Simulation summary

* amorphous Ga2O3, O atom (bonded to 3 Ga; 2.30 Å from the defect) at an O vacancy holding two H (charge 0; as two H on metals; the missing O was bonded to 3 Ga; nearest metals Ga at 1.7 Å, Ga at 2.1 Å, Ga at 2.9 Å, Ga at 3.2 Å and Ga at 3.5 Å): r2SCAN (remark: such values missed their lab check; a learned potential made the glass) C_Q(¹⁷O) 5.51 MHz, EFG asymmetry parameter η 0.46
* clean Ir(111), N atom (bonded to C and Ta, and to Ir of the surface) of intact adsorbed Ta(NtBu)(NEt2)3, 0.63 nm⁻² coverage: RPBE ΔSCF on r²SCAN+rVV10 geometries (remark: its lab check passed, but had no case like this) N 1s core-level binding energy relative to EF (calibrated against one experimental peak) 396.92 eV
* cubic Si (elemental silicon) (Fd-3m), Ge_i at the 90° Shockley partial, Burgers vector 1/6⟨112⟩, line along ⟨110⟩, glide plane (111), core structure: glide set, with the single-period reconstruction, one defect per 15.4 Å of line: HSE06 on r²SCAN geometries (remark: the same calculation in r2SCAN missed its lab check; the clean core has a lower form, which was corrected for) defect–dislocation interaction energy, attraction counted as positive, Fermi energy 0.1 eV above the valence band edge 1.07 eV, defect–dislocation interaction energy, attraction counted as positive, Fermi energy 0.98 eV above the valence band edge 2.29 eV
* tetragonal Ti2N (dititanium nitride) (P42/mnm), anti-rutile-type structure, in shear on (010) along [001], other stresses relaxed: r2SCAN volumetric strain at a shear strain of 18.4% 0.7 %, volumetric strain at a shear strain of 19.2% 0.5 %, volumetric strain at a shear strain of 21% 0.2 %
* bare rutile SnO2(110), ordered monolayer of the alcohol C12H26O (R-OH → RO* + H*, R = dodecyl, H* on a surface anion), 4.66 molecules per nm², 2 per cell: rev-vdW-DF2 (remark: this kind of calculation missed its lab check; sensitive to the slab's thickness; such tilts were far too large; protons moved, so the layer isn't quite the equation's product) average angle between the molecular tails and the surface normal 37.5 degrees
* 4H-carborundum, P-on-C substitution complexed with a C monovacancy, on two quasi-cubic C lattice sites, total spin moment 0 μB in the +3 charge state and 1 μB in the +2 charge state: HSE06 (remark: the pair isn't bound at some charges; such values missed their lab check) PL band width W(0 K) for electron capture by the +3 state 0.37 eV
* gaseous ZnH(OiPr), name: hydrido(isopropoxo)zinc: binary-encounter-Bethe (BEB) theory on G0W0 levels//ωB97X-D3(BJ) (remark: not checked against measurements) electron energy at the ionization cross section maximum 83 eV
* vacancy-compensated Nd-doped Pca2₁ ZrO2, Nd on 6.25% of cation sites and vacancies on 1.56% of O sites, biaxially strained (-2%) (111) film, one Zr30Nd2O63 special quasi-random supercell, monodomain state, direction 1 the long axis and direction 3 the polar axis, with P measured from fluorite: r2SCAN (remark: not checked against measurements; functionals disagree widely) e33 piezoelectric coefficient -1.48 C/m2